Formula  Space group  Case  Method  Remark  Result
fluorinated monoclinic HfO2(001), with 7.6 bridging F per nm²  -  N atom (bonded to O of the surface) of reacted NF3 (split into NO (with O from the slab, with no bond to the surface) and 3 × F (on Hf)), coverage 0.95 per nm²  r²SCAN+rVV10  one of several forms of this termination; the surface is metastable, as it has a lower form; other products may be lower  adsorbate–substrate bond distance d(N–O) 1.10 Å; vertical distance above the highest heavy atom of the adsorbate-free surface 1.5 Å
reaction CoCp2* + O* → Co(cyclo[CCHCHCHCH])(Cp)* + OH* on Co(0001)  -  -  harmonic transition-state theory on RPBE//rev-vdW-DF2  an adsorbate's ring lies on the surface, and has nearly left its metal  log10 of the backward rate constant in site⁻¹ s⁻¹ at 300 °C and unit coverages 1.4
inward O diffusion at the ε-TaN(10-11) surface with N termination  -  1.2 O atoms/nm², from the lowest-energy site within 2.15 Å below the surface to the lowest-energy site at a depth of 2.15–4.3 Å  r²SCAN+rVV10 on rescaled rev-vdW-DF2 geometries  not checked against measurements; metastable, as a structure with a displaced host atom lies lower; a lower minimum on the outer side makes the barrier from there higher; the saddle leads to a state with a displaced host atom; not the effective barrier, as the route passes a lower minimum that would trap the atom  saddle-point energy relative to the initial site, ZPE not included 1.40 eV
AlCl3* → AlCl2* + Cl*, Al/Sc-terminated Al3Sc(111), 2.5 Me-amd nm⁻² precoverage  -  2.03 nm² cell, Me-amd: N,N'-dimethylacetamidinate  harmonic transition-state theory on optB88-vdW//rev-vdW-DF2  the same calculation in rev-vdW-DF2 missed its lab check on clean surfaces' barriers; the saddle has no imaginary mode on a rigid slab; the layer rearranges into a higher form than its reference, and a lower one may exist; may be too fast, as any rise to the separated fragments isn't counted  log10 γ (reaction probability per gas-phase collision with the surface, no blocking by the layer, 300 °C) 0.0
Ta_Co at the Si-terminated CoSi2(111)/N-terminated WC-type TaN(0001) coincidence interface  -  A = 0.86 nm² per solute, coincidence lattice of 7:12 surface meshes, azimuthal rotation 10.9°, TaN strained by -2.2% and -2.2%  GGA-PBEsol  not checked against measurements; an idealized interface, with no sites tried inside the TaN; may depend strongly on the coverage; a lower structure may exist; the clean interface may be only metastable; the solute relaxes over 1 Å off that site  segregation energy from its most stable form, off the lattice sites beside an empty Co site, in bulk CoSi2 (negative if bound) (most stable site) -3.18 eV
silicon nitride (Si3N4)  -  N recoil, β-Si3N4 structure, on a threefold axis, 3-fold coordinated by Si, 182-atom supercell at 0 K, PKA direction [-0.96 1 -0.04 0.97], 15° from the nearest bond direction, impact parameter 0.5 Å with the Si atom 1.7 Å ahead, single trajectory at a PKA energy of 42.8 eV  r²SCAN molecular dynamics  -  recoil atom displacement after 2.32 fs 0.54 Å; recoil atom displacement after 3.77 fs 0.80 Å; recoil atom displacement after 5.58 fs 0.93 Å; recoil atom displacement after 7.89 fs 0.98 Å; recoil atom displacement after 12.16 fs 1.19 Å; recoil atom displacement after 17.73 fs 1.57 Å
surface reaction AlI3* → AlI2* + I* on aluminum-terminated Al3Ti(110) precovered with 3.6 N(CH3)2/nm²  -  periodic surface cell of 1.4 square nanometres  RPBE//rev-vdW-DF2  the layer rearranges into a higher form than its reference, and a lower one may exist; the barrier may be too high, as the path starts above the reactants' lowest state; the saddle has no imaginary mode on a rigid slab; the reactant is unbound in this method, so this means little  activation energy from the adsorbed reactant 1.01 eV
an O vacancy with added N near the interface of amorphous HfO2 on amorphous InGaZn4O7  -  1.0 Å into the amorphous HfO2 from interface 1  r²SCAN  one site in one model; a metastable level in HSE06; a nearby site is lower; a lower state of another sort isn't counted; includes a wider rearrangement of the stack; the same calculation in HSE06 missed its lab check  ε(+4/+3) − E_VBM, a-InGaZn4O7 0.27 eV
gaseous Te(SiH3)Cl  -  name: chloro(silyl)tellurium  binary-encounter-Bethe (BEB) theory on G0W0 levels//ωB97X-D3(BJ)  this method missed its lab check  total electron ionization (EI) cross-section maximum 13.8 Å²
cubic diamond (carbon)  -  defect pair of a substitutional S dopant and a substitutional S dopant, charge -1, Cs symmetry, atom: the defect's S, with 6 C and 1 S as neighbours  r²SCAN  -  on-site force constant along the stiffest axis (all other atoms fixed) 71.8 eV/Å²; self-force constant along the middle principal axis with the rest of the lattice frozen 43.0 eV/Å²; smallest eigenvalue of the on-site force-constant matrix with all other atoms held fixed 29.9 eV/Å²
CH3CH(CH2)CH3/RuAl(110), Al/Ru-terminated surface  -  periodic surface cell of 1.01 square nanometres  rev-vdW-DF2  not checked against measurements  average formation energy per adsorbed species at 1.0 per square nanometre, relative to CH4 and H2 in the gas phase 1.79 eV; average formation energy per adsorbed species at 2.0 per square nanometre, relative to CH4 and H2 in the gas phase 1.77 eV; average formation energy per adsorbed species at 3.0 per square nanometre, relative to CH4 and H2 in the gas phase 1.82 eV; average formation energy per adsorbed species at 3.9 per square nanometre, relative to CH4 and H2 in the gas phase 1.91 eV; average formation energy per adsorbed species at 4.9 per square nanometre, relative to CH4 and H2 in the gas phase 2.32 eV
monoclinic zirconia  -  defect pair of a substitutional N impurity at the O site and a substitutional Y impurity at the Zr site, charge -1, spin 1/2, on the O site with 4 Zr at a mean 2.21 Å, about C1 symmetry, nucleus: Zr with 6 O at 2.07 to 2.25 Å and 1 N at 2.25 Å, 2.25 Å from the atom with the most spin  DD-PBE0 on HSE06 geometries  this charge is never the stable one  spin density integrated over the atom's Voronoi cell -0.008 electrons
hafnium silicate (HfSiO4)  I4_1/amd, #141  defect pair of a substitutional Al impurity at the Si site and a substitutional La impurity at the Hf site, charge -1, spin 1/2, about C1 symmetry, nucleus: O with 1 Si at 1.64 Å and 2 Hf at 2.13 to 2.27 Å, 2.59 Å from the atom with the most spin  HSE  -  isotropic hyperfine parameter a for ¹⁷O -12.6 MHz; A_dip(¹⁷O) (A∥ = A_iso + 2A_dip) -3.90 MHz; eQV_zz/h at the ¹⁷O nucleus 3.30 MHz; asymmetry of the EFG tensor 0.84; spin density integrated over the atom's Voronoi cell 0.021 electrons; N_s↑ − N_s↓ in the atom's PAW sphere 0.002 electrons
amorphous Ga-Zn oxide (Ga:Zn = 5:1)  -  O atom (bonded to 3 Ga and 1 Zn at 1.87 to 2.23 Å), defect-free, quenched sample 7  LAK on r²SCAN geometries  such values missed their lab check; a learned potential made the glass  ¹⁷O NMR quadrupolar coupling parameter C_Q 3.16 MHz
magnesium oxide (MgO)  -  defect pair of a substitutional Sc impurity at the Mg site and a Mg-site vacancy, charge +1, spin 1, about C2v symmetry, nucleus: Sc with 6 O at 2.04 to 2.18 Å, part of the defect, 4.6 Å from the atom with the most spin  PBEsol on HSE06 geometries  HSE06, which gave the structure, may spread the hole too far  spin density integrated over the atom's Voronoi cell 0.000 electrons
breaking of the silicon–germanium bond of SiH3-GeH3, a cluster mimicking SiGe, by the F⁻ anion with the NH4⁺ cation in water  -  with 3 extra water molecules treated explicitly, 1 mol L⁻¹ preassembled etchant, via an associative pathway  r²SCAN-D4/SMD//B3LYP-D4  this method missed its lab check; no saddle was found, so a constrained structure stands in for it  Gibbs free energy of TS2 (Si–Ge bond cleavage) relative to the separated reactants at 25 °C 72.2 kJ mol⁻¹; ΔG‡ for Si-O bond formation via TS3 measured from the separated reactants at 25 °C 74.7 kJ mol⁻¹
interstitial H near the interface of HfO2 on In-terminated InAs(001)  -  6.2 Å into the InAs from interface 1, the upper cation-terminated (001) face of InAs against HfO2, bonded to 1 As at charge +1, bonded to 1 In at charge -1  r²SCAN  one site in one model; one charge is only metastable; its depth differs with its charge; the same calculation in HSE06 missed its lab check  ε(+1/-1) − E_VBM, InAs 0.64 eV; ε(0/-1) − E_VBM, InAs 0.36 eV
aluminum nitride (AlN)  -  defect pair of a substitutional Li impurity at the Al site and a substitutional Ti impurity at the Al site, charge -2, spin 1/2, about Cs symmetry, nucleus: Al with 4 N at 1.83 to 1.90 Å, 2.95 Å from the atom with the most spin, mean of 2 alike  HSE  the isotropic part lacks core polarization  isotropic ²⁷Al HFCC 12.8 MHz; ²⁷Al anisotropic hyperfine constant b (A∥ = a + 2b) 0.58 MHz
quartz (silica)  P3_221, #154  defect pair of a substitutional N impurity at the O site and an interstitial H atom, net spin moment: 1 μB for charge +1, 0 μB for charge 0  r²SCAN  from an extrapolated curve; such barriers missed their lab check, and real ones can be far lower  classical hole trapping barrier from configuration-coordinate potential energy curves, defect charge 0 before capture 0.08 eV; nonradiative hole capture barrier in the Marcus approximation, charge state 0 before capture 0.10 eV
the gas-phase dissociation Hf(SiH3)(NMe2)3 → Hf(NMe2)3 + SiH3  -  -  PBE0-D3(BJ)//ωB97X-D3(BJ)  not checked against measurements  dissociation energy at 0 K 3.07 eV
the reaction RhCl(CO)2* → Rh(CO)2* + Cl* on Rh(211) precovered with 11.2 H per nm²  -  1.07 nm² cell  harmonic transition-state theory on rev-vdW-DF2  this method missed its lab check on clean surfaces' barriers; the barrier may be too high, as the path starts above the reactants' lowest state; any barrier to entering the layer is left out; may be too fast, as any rise to the separated fragments isn't counted  log10 γ (reaction probability per gas-phase collision with the surface, no blocking by the layer, 300 °C) 0.0
amorphous In-Ga-Zn oxide (In:Ga:Zn = 1:3:6)  -  Zn atom (bonded to 4 O at 1.96 to 1.99 Å), defect-free, quenched sample 6  r²SCAN with semicore states  such values missed their lab check; a learned potential made the glass  electric quadrupole interaction constant C_Q(⁶⁷Zn) 24.7 MHz
bare Ir(111)  -  Cl atom (in Cl3W; bonded to W) of the adsorbed product of the step WCl4* → WCl3* + Cl* (earlier: WCl5 dissociates at its bond to Cl), coverage 0.98 per nm²  r²SCAN on r²SCAN+rVV10 geometries  the product may have lower forms; a charge-transfer final state, so the main line may lie higher  QTAIM charge of Cl in the presence of the core hole, including the hole's charge 0.03 e; change in adsorbate Bader electron population from the ground state to the core-hole state (overestimates electron transfer) 0.90
silicon carbide (SiC)  P6_3mc, #186  (10-10) face, 6H polytype, 16.0 Å slab, relaxed in the 1×1 cell, a cut that shares one atomic plane's atoms between the two sides, with Si and C outermost on both sides, for the outermost C atom  r²SCAN  may depend on the slab's thickness  vertical shift from the bulk lattice site (positive towards the vacuum) -0.10 Å; displacement parallel to the surface from the ideal bulk site 0.07 Å; partial charge from Bader analysis -2.52 e; d_min(C-Si) 1.716 Å; on-site magnetic moment m 0.01 μ_B